With r2SCAN+rVV10, we obtain for PO2 (P2_1/m) a volume of 12.5 Å³/atom. With HSE, we obtain for Al6TaV3O16 (P1) (remark: the magnetic order is undecided) a largest atomic moment of 1.50 μB, a magnetisation of 0.08 T and a lead of parallel spins over the best other order of -4 meV per magnetic atom.